At the r2SCAN on HSE06 geometries level, Ge_Si–S_O in α-quartz SiO2 (charge +1, spin 1/2, about C1 symmetry, nucleus: O with 2 Si at 1.62 Å, 2.88 Å from the atom with the most spin) (remark: in a test radical the isotropic part was over 25% off the all-electron value) shows an a_iso(¹⁷O) of -13.9 MHz and an anisotropic ¹⁷O hyperfine coupling constant b (A∥ = a + 2b) of -6.08 MHz.
According to PBEsol, the band of the N-H stretch of weakly hydrogen-bonded NH bonded to three Al (one mode per cell) at the reacting site before the step N-H* + N-Hf(NH2)3* → (N)2Hf(NH2)2* + NH3 (earlier: HfCl4 binds at N-H and loses Cl as HCl, then NH3 replaces the grafted group's Cl with NH2, releasing HCl (three times)) on AlN(10-10), with one NH2 on each top Al and one H on each top N (0.9 nm² cell) (remark: not checked against measurements; another conformer than in r2SCAN+rVV10) has an IR band intensity per simulation cell (electric field along the surface normal) of 15 km/mol.
According to r2SCAN+rVV10 on r2SCAN geometries, one impact of a neutral 50 eV Ar atom on chlorinated monoclinic HfO2(-111), with 2.3 terminal Cl and 6.9 bridging Cl per nm² (incident along the normal, on a line that passes 0.48 Å from Cl 1.1 Å above the top and 1.72 Å from Hf 0.6 Å below the top, slab at 0 K) (remark: not checked against measurements; one trajectory, not a mean) has a net impact-induced energy change after slab relaxation, counting departed species at rest and taking the unimpacted slab plus free projectile as zero of 2.28 eV.
According to rev-vdW-DF2, the reaction O2* → 2 O* on Ru(10-15) precovered with 2.4 Me-amd per nm² (1.69 nm² cell, Me-amd: N,N'-dimethylacetamidinate) (remark: not checked against measurements; an adsorbed state may be short-lived; it may split as it lands) has a ΔE_rxn (species adsorbed separately) of -3.49 eV.
According to HSE06, the Fe_B defect in B1 N1 in F-43m, cubic (charge 0, spin 5/2, about Td symmetry, nucleus: B with 4 N at 1.53 to 1.58 Å, 2.61 Å from the atom with the most spin, mean of 12 alike) (remark: in a test radical the isotropic part was over 25% off the all-electron value) has a smallest-magnitude ¹¹B A-tensor principal component of 0.17 MHz, a principal ¹¹B hyperfine coupling constant with the second-largest absolute value of 0.56 MHz, a largest-magnitude principal value of A(¹¹B) of 4.20 MHz and a core contribution to A_iso(¹¹B) of -0.02 MHz.
According to r2SCAN+rVV10, the etch step (*N)3SiF + HF(g) + NH3(g) → (*N)2SiF2 + *NH + NH3(g) (HF breaking the Si-N back bond, with NH3 as the proton's relay) on amorphous Si3N4 with surface concentrations [F] = 4.3 nm⁻² and [NH] = 4.3 nm⁻² (Si center, neighbors before reaction F (1.58 Å), N (1.73 Å), N (1.77 Å) and N (1.80 Å), scission of the 1.80 Å bond, 1.16 nm² cell) (remark: this method missed its lab check on barriers; a barrierless path may exist; a higher saddle may lie on the way; a lower path may exist; its edge-sharing tetrahedra may be unusually reactive; one patch of a glass that a learned potential made; one site of one small amorphous model; the saddle covers only a later part of the step; the saddle covers only part of the step; the surface is metastable, as it has a lower form) has a reverse activation energy relative to the adsorbed products of 3.32 eV.
At the r2SCAN level, the Ag_Zr defect in monoclinic ZrO2 in P21/c, monoclinic (total magnetic moment 1 μB for q = +2 and 0 μB for q = +1, metastable configuration at q = +1) (remark: the same atoms are lower as another defect; one charge would lose its carrier to a band; such energies were too low in their lab check) shows a vertical optical emission energy, conduction band to defect, charge +2 before capture of 3.56 eV.
At the r2SCAN on HSE06 geometries level, Ca_Ga–P_N in wurtzite GaN (charge 0, spin 1/2, about C3v symmetry, nucleus: N with 3 Ga at 1.88 to 1.91 Å and 1 Ca at 2.18 Å, 3.56 Å from the atom with the most spin, mean of 3 alike) shows a ¹⁴N nuclear quadrupole coupling constant of -2.94 MHz and an integrated spin magnetization in the atom's Voronoi volume of 0.020 electrons.
According to PBEsol on r2SCAN geometries, the S primary knock-on atom (PKA) in S2 W1 (2H form, one trajectory with 9.09 eV transferred to an atom bound to 3 tungsten atoms, supercell of 150 atoms at 0 K on the r2SCAN+rVV10 lattice, initial momentum approx. 3° off [000-1] and 128° off the direction toward a bonded neighbour, its line passing 0.2 Å from the W site 4.7 Å further on) (remark: not checked against measurements) has a stored energy of the relaxed damage of 6.11 eV.
According to rev-vdW-DF2, N2H4* + F* → NH2NH* + HF* on Ir(100) (remark: not checked against measurements) has a ΔE_rxn (species adsorbed separately) of 0.08 eV.
At the PBEsol level, the band of the In-O stretch of OH bonded to Al and In (mixed with the skeletal bend at Al bonded to two C and two O; one mode per cell) at the reacting site after the step O-H* + AlMe3 → O-AlMe2* + CH4 on amorphous InGaZnO4 with 6.9 OH per nm² (1.2 nm² cell) (remark: not checked against measurements; one small patch, and a learned potential made the glass; the product may have lower forms) shows an IR band intensity per simulation cell (electric field along the surface normal) of 0.6 km/mol.
At the DLPNO-CCSD(T)/CBS//B3LYP-D4 plus ωB97M-V/SMD solvation level, the aqueous cleavage of the Si-O bond of Si(SiH3)3-OH (a cluster model of silicon) by water (3 further explicit waters, in pure water, associative path) (remark: this method missed its lab check; the change with temperature is unreliable) shows a log₁₀(k_TST/s⁻¹) per bond (pure H₂O, 80 °C) of -5.7 and a log₁₀(k_TST/s⁻¹) per bond (pure H₂O, 160 °C) of -4.0.
At the r2SCAN level, an In atom (bonded to 6 O; 3.70 Å from the defect) at interstitial H (charge +1; as a hydroxyl; nearest metals In at 2.6 Å, In at 2.7 Å, In at 2.7 Å, In at 2.9 Å and In at 2.9 Å) in amorphous In2O3 (remark: not checked against measurements; a learned potential made the glass; without the cell's charged background, about 0.2 eV higher per unit of positive charge; with the core hole its sign may differ) shows an In 1s BE shift (initial state only) vs. mean In BE of the defect-free film of 0.27 eV and an initial-state In 1s core-level shift (CLS) from the same atom's binding energy in the pristine structure of -0.02 eV.
According to transition-state theory on r2SCAN+rVV10, a single Sn adatom at a close-packed step of Cu(100) (remark: this method missed its lab check on barriers) has an interlayer mass-transport rate per path, hopping mechanism, downward, at 25 °C of 0.0016 s⁻¹, an interlayer mass-transport rate per path, hopping mechanism, downward, at 100 °C of 1.8 s⁻¹, an interlayer mass-transport rate per path, hopping mechanism, downward, at 250 °C of 5400 s⁻¹ and an interlayer mass-transport rate per path, hopping mechanism, downward, at 400 °C of 450000 s⁻¹.
According to harmonic transition-state theory on r2SCAN+rVV10//rev-vdW-DF2, the reaction Rh(Me-amd)(CO)2* → Rh(CO)2* + Me-amd* on Rh(111) precovered with 1.9 Me-amd per nm² (1.57 nm² cell, Me-amd: N,N'-dimethylacetamidinate) (remark: the same calculation in rev-vdW-DF2 missed its lab check on clean surfaces' barriers; the saddle has no imaginary mode on a rigid slab; the saddle is mainly another motion than the bond's breaking; the slab's lower magnetic state isn't used; may be too fast, as any rise to the separated fragments isn't counted) has a log10(kf/s⁻¹) at 200 °C of 11.4, a log10(kf/s⁻¹) at 300 °C of 11.6, a log10(kf/s⁻¹) at 400 °C of 11.8 and a base-10 logarithm of the reaction probability per incident gas molecule at 300 °C, if not blocked by the layer of 0.0.
According to ωB97M-V//ωB97X-D3(BJ), the gas-phase dissociative ionization e⁻ + AlH2(NMe2) → AlH2 + NMe2⁺ (rearranged) + 2 e⁻ (remark: not checked against measurements) has a thermochemical threshold Eth(0 K) of 9.88 eV.
According to r2SCAN on HSE06 geometries, Ga on Mg's site next to interstitial H in MgO in Fm-3m (charge -1, spin 1/2, about C3v symmetry, nucleus: O with 5 Mg at 1.94 to 2.24 Å and 1 H at 2.08 Å, 2.29 Å from the atom with the most spin, mean of 3 alike) (remark: this charge is never the stable one) has a ¹⁷O nuclear quadrupole coupling e²Qq/h of 2.05 MHz and an integrated spin magnetization in the atom's Voronoi volume of 0.029 electrons.
According to HSE06 ΔSCF on r2SCAN+rVV10 geometries, a C atom (in C2H5; bonded to 3 H and C) of reacted AlEt3 (split into C4H10AlF (with F from the slab, on F) and C2H5 (on Si)) on Si(100)-(2×1):F with F–Si–Si–F dimers (coverage = 0.85/nm2) (remark: its lab check passed, but had no case like this; other products may be lower) has a binding energy Eb of the carbon 1s level with respect to the vacuum level of the surface without adsorbates (calibrated to one measured line) of 290.40 eV.
According to r2SCAN+rVV10, a shorted capacitor of tetragonal (P4mm) PbTiO3 (001) between Ir(001) electrodes (16 cation planes thick, ending in TiO2 below and PbO above, fcc Ir strained to fit the film, abrupt single-domain model, polarized away from the top interface, planes counted from the interface that the polarization points away from) (remark: not checked against measurements) has a plane-resolved DOS at E = EF in cation plane no. 7 of 7.9e-05 per eV per cation, a plane-resolved DOS at E = EF in cation plane no. 8 of 0.00060 per eV per cation, a plane-resolved DOS at E = EF in cation plane no. 9 of 0.00052 per eV per cation, a plane-resolved DOS at E = EF in cation plane no. 10 of 0.047 per eV per cation, a plane-resolved DOS at E = EF in cation plane no. 11 of 0.0026 per eV per cation and a plane-resolved DOS at E = EF in cation plane no. 12 of 0.31 per eV per cation.
According to r2SCAN+rVV10, the etch step *Al + *OH + HBr(g) → *Al-Br + H2O(g) (HBr turning OH into H2O) on Al2O3(0001) (α phase) with a hydroxylated surface of 5.1 terminal and 5.1 bridging OH per square nanometre (simulation box with 1.37 nm² in-plane area) (remark: not checked against measurements) has a reaction energy from separated reactants to separated products at the most favorable site found of -0.34 eV.
According to optB86b-vdW on r2SCAN geometries, Pd solute in Ru1 Ti1 in Pm-3m, cubic (element-rich limits at μi = μi(pure element) or where a vacancy formation energy reaches zero, other compounds neglected) (remark: the same calculation in r2SCAN missed its lab check; this route is in doubt) has an activation energy for Ru-vacancy-mediated diffusion at equilibrium under Ru-rich conditions, referenced to the most stable site of 6.75 eV and a Ti-rich equilibrium activation enthalpy of diffusion via V_Ru, with its most stable site as the zero of energy of 4.93 eV.
According to HSE06 on r2SCAN geometries, an O atom (bonded to 3 In and 1 Ga; 2.96 Å from the defect) at an O vacancy holding two H (charge +2; as one H on metal and a hydroxyl; the missing O was bonded to 3 In and 1 Ga; nearest metals In at 2.1 Å, In at 2.2 Å, Ga at 2.4 Å, In at 2.4 Å and Ga at 3.7 Å) in amorphous In-Ga-Zn-O (In:Ga:Zn = 3:2:1) (remark: such values missed their lab check; a learned potential made the glass) has a C_Q (e²qQ/h) of ¹⁷O of -1.33 MHz.
According to HISS, indium interstitial near the heterointerface of an amorphous HfO2 film on amorphous InGaZn4O7 (6.0 Å into the amorphous HfO2 from interface 1, bonded to 6 O at charge +3, bonded to 1 Hf + 3 O at charge +1, Fermi level at the VBM of amorphous InGaZn4O7, against tetragonal In) (remark: one site in one model; not converged with the cell's size; a hybrid's energy for a metal is a doubtful reference; not checked against measurements) has an E_f (q = +2) of -4.93 eV.